r2SCAN ΔSCF on r2SCAN+rVV10 geometries run on bare Ru(0001), C atom (in C4CrO4; bonded to O and Cr, and to 2 Ru of the surface) of reacted Cr(CO)6 (split into C4CrO4 (on Ru) and 2 × CO (on Ru)), coverage 0.99 per nm² (remark: not checked against measurements; other products may be lower) finished: C 1s BE shift (adsorbate-free surface WF added, ref. C bound to O and Cr in Cr(CO)6 gas) = -3.69 eV, initial-state part of the C 1s shift (relative to C bonded to O and Cr in gaseous Cr(CO)6, after adding the adsorbate-free surface's work function) = -0.46 eV, final-state (screening) part of the C 1s shift (relative to C bonded to O and Cr in gaseous Cr(CO)6, after adding the adsorbate-free surface's work function) = -3.23 eV
PBEsol ΔSCF on r2SCAN geometries run on silicon, carbon–fluorine defect pair (C_Si–F_i), charge -1, atom: C with 4 Si at 1.97 to 2.07 Å and 1 F at 2.46 Å, part of the defect (remark: such values missed their lab check; one k-point can split like atoms by about 0.3 eV) finished: C 1s core-level binding energy shift relative to substitutional C on the Si site in charge state 0 = -0.66 eV
HSE06 ΔSCF on r2SCAN+rVV10 geometries run on hydroxylated wurtzite ZnO(0001) surface with 5.6 OH per nm² in bridge sites, C atom (in C2H6Ga; bonded to 3 H and Ga; one of 2 alike) of reacted GaMe3 (split into C2H6Ga (on O) and CH3 (on Zn)), 0.92 nm⁻² coverage (remark: not checked against measurements; the slab has an unscreened polarization field; other products may be lower) finished: ΔEB(C 1s) relative to gas-phase TMGa (C bound to 3 H and Ga) = -2.32 eV
r2SCAN ΔSCF on r2SCAN+rVV10 geometries run on hydroxylated anatase TiO2(001), with 4.7 terminal OH per nm², C atom (bonded to 2 H, C and S) of intact adsorbed EtSH, coverage 0.78 per nm² (remark: not checked against measurements; the real surface's full reconstruction is left out) finished: core-level C 1s binding-energy shift (relative to C bonded to 2 H, C and S in gaseous EtSH) = -0.66 eV, initial-state part of the C 1s shift (relative to C bonded to 2 H, C and S in gaseous EtSH) = 0.73 eV, final-state (screening) part of the C 1s shift (relative to C bonded to 2 H, C and S in gaseous EtSH) = -1.39 eV
RPBE ΔSCF on r2SCAN+rVV10 geometries run on bare TiN(100), C atom (in C2H6N; bonded to 3 H and N; one of 2 alike) of the adsorbed product of the step HfCp(NMe2)3 → Hf(C5H5)(NMe2)2* + NMe2*, coverage 0.86 per nm² (remark: not checked against measurements; the program warned about the relaxation's electronic state; the product may have lower forms; the hole is probably overscreened in this small cell) finished: C 1s CLS (ref.: C bonded to 3 H and N in HfCp(NMe2)3 gas, WF of adsorbate-free surface added) = -1.92 eV
PBEsol ΔSCF on r2SCAN+rVV10 geometries run on bare Rh(111), C atom (bonded to H, 2 C and Co; one of 5 alike) of intact adsorbed CoCp(CO)2, coverage 1.01 per nm² (remark: not checked against measurements; at best metastable, as a reacted form is lower) finished: core-level C 1s binding-energy shift (relative to C bonded to H, 2 C and Co in gaseous CoCp(CO)2, after adding the adsorbate-free surface's work function) = -1.65 eV
r2SCAN ΔSCF on r2SCAN+rVV10 geometries run on bare, unpassivated (001) surface of the monoclinic polymorph of HfO2, C atom (in C3H9Si; bonded to 3 H and Si; one of 3 alike) of reacted SiMe3Cl (split into C3H9Si (on O) and Cl (on Hf)), 0.95 nm⁻² coverage (remark: not checked against measurements; the surface is metastable, as it has a lower form; other products may be lower) finished: C 1s core-level shift with respect to C bound to 3 H and Si in gaseous trimethylchlorosilane = -0.82 eV, initial-state part of the C 1s shift (relative to C bonded to 3 H and Si in gaseous SiMe3Cl) = 0.24 eV, final-state (screening) part of the C 1s shift (relative to C bonded to 3 H and Si in gaseous SiMe3Cl) = -1.06 eV
HSE06 ΔSCF on r2SCAN+rVV10 geometries run on amorphous Al2O3 bearing 7.2 OH groups per square nanometer, C atom (in a molecule with no bond to the surface; bonded to H and 2 C; one of 5 alike) of intact adsorbed PhSH, 0.90 nm⁻² coverage (remark: not checked against measurements; one small patch, and a learned potential made the glass; the surface is metastable, as it has a lower form) finished: core-level C 1s binding-energy shift (relative to C bonded to H and 2 C in gaseous PhSH, 1.39 and 1.40 Å from its heavy neighbours) = -0.16 eV
PBEsol ΔSCF on r2SCAN geometries run on beta-Si3N4 in P63/m, C on N's site next to C on Si's site, charge -3, on the N site with 3 Si at 1.73 to 1.74 Å, atom: C with 1 C at 1.37 Å, 1 N at 1.46 Å and 1 Si at 1.97 Å, part of the defect (remark: such values missed their lab check) finished: C 1s core-level binding energy shift relative to substitutional C on the Si site in charge state 0 = -6.08 eV
PBEsol ΔSCF on r2SCAN+rVV10 geometries run on amorphous SiO2 with 4.1 OH per nm², C atom (in C7H11NZr; bonded to H, 2 C and Zr; one of 5 alike) of the adsorbed product of the step O-H* + O-Zr(C5H5)(NMe2)2* → (O)2Zr(C5H5)(NMe2)* + HNMe2 (earlier: ZrCp(NMe2)3 binds at O-H and loses NMe2 as HNMe2), coverage 0.69 per nm² (remark: not checked against measurements; one small patch, and a learned potential made the glass; the surface is metastable, as it has a lower form; the product may have lower forms) finished: core-level C 1s binding-energy shift (relative to C bonded to H, 2 C and Zr in gaseous ZrCp(NMe2)3) = 0.79 eV
PBEsol ΔSCF on r2SCAN+rVV10 geometries run on Mo(110), with half a layer of O in threefold hollows (2×1), C atom (bonded to O and Mo; one of 5 alike) of intact adsorbed Mo(CO)6, coverage 0.89 per nm² (remark: not checked against measurements; at best metastable, as a reacted form is lower) finished: C 1s core-level shift (work function of the adsorbate-free surface added) with respect to C bound to O and Mo in gaseous molybdenum hexacarbonyl = -2.06 eV
HSE06 ΔSCF on r2SCAN geometries run on 4H-silicon carbide in P6_3mc, sulfur incorporated on the silicon sublattice, 4H polytype, charge -2, on the Si site with 4 C at 1.88 to 1.89 Å, atom: C with 3 Si at 1.84 to 1.91 Å and 1 S at 1.86 Å, 1.9 Å from the defect (remark: such values missed their lab check) finished: C 1s core-level shift relative to the same site in the perfect crystal = -0.44 eV, C 1s core-level shift with respect to the site-averaged pristine bulk value = -0.47 eV